Calculated properties

Within ωB97M-V//ωB97X-D3(BJ), gaseous Cr(CO)4 (name: tetracarbonylchromium) (remark: far from the other functionals; a ground state's spin is unsure) is found to have an adiabatic ionization energy of 6.25 eV.

gaseous BEt2 (name: diethylboron) was studied in CCSD(T)//ωB97X-D3(BJ), where its adiabatic ionization energy equals 5.93 eV.

gaseous IrOI2 (name: diiodooxoiridium) was studied in CCSD(T)//ωB97X-D3(BJ) (remark: not checked against measurements; a ground state's spin is unsure), where its adiabatic ionization energy equals 8.65 eV.

Within CCSD(T)//ωB97X-D3(BJ), gaseous NiO2 (name: nickel dioxide) (remark: a ground state's spin is unsure) is found to have an adiabatic ionization energy of 10.49 eV.

Within B2GP-PLYP-D3(BJ)//ωB97X-D3(BJ), gaseous PMe3 (name: trimethylphosphine) (remark: not checked against measurements) is found to have an adiabatic ionization energy of 7.68 eV.

gaseous CH3OCHCH2OCH3 was studied in ωB97M-V//ωB97X-D3(BJ) (remark: not checked against measurements), where its adiabatic ionization energy equals 6.31 eV.

gaseous ReO3Me (name: methyltrioxorhenium) was studied in r2SCAN-D4//ωB97X-D3(BJ) (remark: not checked against measurements), where its adiabatic ionization energy (rearranged cation) equals 10.37 eV, its vertical electron affinity EA_v equals 0.81 eV, its adiabatic electron affinity (AEA) equals 1.19 eV and its vertical detachment energy (VDE) of the anion equals 1.62 eV.

gaseous CClBr3 (name: tribromochloromethane) was studied in CCSD(T)//ωB97X-D3(BJ) (remark: not checked against measurements; the ion is at best metastable), where its adiabatic ionization energy (rearranged cation) equals 10.21 eV.

gaseous Fe(C2H4)(CO)4 (name: tetracarbonyl(ethylene)iron) was studied in B2GP-PLYP-D3(BJ)//ωB97X-D3(BJ) (remark: not checked against measurements; the double hybrid and the other functionals disagree), where its adiabatic ionization energy equals 8.88 eV.

Within ωB97M-V//ωB97X-D3(BJ), gaseous MoCl5(NHMe2) (name: pentachloro(dimethylamine)molybdenum) (remark: not checked against measurements; far from the other functionals; a ground state's spin is unsure) is found to have an adiabatic ionization energy of 8.89 eV.

Within ωB97M-V//ωB97X-D3(BJ), gaseous In(CH2Ph)Cl (name: (benzyl)chloroindium) (remark: not checked against measurements) is found to have an adiabatic ionization energy of 6.80 eV.

Within CCSD(T)//ωB97X-D3(BJ), gaseous CFClI2 (name: chlorofluorodiiodomethane) (remark: not checked against measurements) is found to have an adiabatic ionization energy (rearranged cation) of 9.38 eV, a vertical electron affinity EA_v of 0.84 eV, an adiabatic electron affinity (AEA) of 1.69 eV and a vertical detachment energy (VDE) of the anion of 2.49 eV.

gaseous C6H5Cl (name: chlorobenzene) was studied in r2SCAN-D4//ωB97X-D3(BJ), where its adiabatic ionization energy equals 8.76 eV.

Within CCSD(T)//ωB97X-D3(BJ), gaseous TeOF3 (name: trifluorooxotellurium) (remark: not checked against measurements; a ground state's spin is unsure) is found to have an adiabatic ionization energy of 10.93 eV.

Within CCSD(T)//ωB97X-D3(BJ), gaseous OsF4 (name: osmium tetrafluoride) (remark: not checked against measurements; a ground state's spin is unsure) is found to have an adiabatic ionization energy of 11.36 eV, a vertical electron affinity EA_v of 3.93 eV and an adiabatic electron affinity (AEA) of 4.05 eV.

gaseous NiCl(C2H4) (name: chloro(ethylene)nickel) was studied in ωB97M-V//ωB97X-D3(BJ) (remark: not checked against measurements), where its adiabatic ionization energy equals 8.62 eV.

gaseous ReMe (name: methylrhenium) was studied in CCSD(T)//ωB97X-D3(BJ) (remark: not checked against measurements), where its adiabatic ionization energy equals 7.10 eV, its vertical electron affinity EA_v equals 0.49 eV, its adiabatic electron affinity (AEA) equals 0.64 eV and its vertical detachment energy (VDE) of the anion equals 0.78 eV.

gaseous SeO2Br2 (name: dibromodioxoselenium) was studied in r2SCAN-D4//ωB97X-D3(BJ) (remark: not checked against measurements; the ion is at best metastable), where its adiabatic ionization energy equals 10.83 eV.

Within ωB97M-V//ωB97X-D3(BJ), gaseous GeMe2(SiCl3) (name: dimethyl(trichlorosilyl)germanium) (remark: not checked against measurements) is found to have an adiabatic ionization energy of 6.83 eV.

Within ωB97M-V//ωB97X-D3(BJ), gaseous IrHF3 (name: trifluorohydridoiridium) (remark: not checked against measurements) is found to have an adiabatic ionization energy of 10.25 eV, a vertical electron affinity EA_v of 2.49 eV, an adiabatic electron affinity (AEA) of 3.78 eV and a vertical detachment energy (VDE) of the anion of 4.46 eV.

Within PBE0-D3(BJ)//ωB97X-D3(BJ), gaseous ZrClI (name: chloroiodozirconium) (remark: not checked against measurements) is found to have an adiabatic ionization energy of 7.08 eV.

gaseous HOCH was studied in ωB97M-V//ωB97X-D3(BJ) (remark: not checked against measurements), where its adiabatic ionization energy equals 8.86 eV.

Within ωB97M-V//ωB97X-D3(BJ), gaseous Mg(vinyl) (name: vinylmagnesium) (remark: not checked against measurements) is found to have an adiabatic ionization energy of 6.61 eV.

Within r2SCAN-D4//ωB97X-D3(BJ), gaseous SiHF3 (name: trifluorosilane) is found to have an adiabatic ionization energy of 12.60 eV.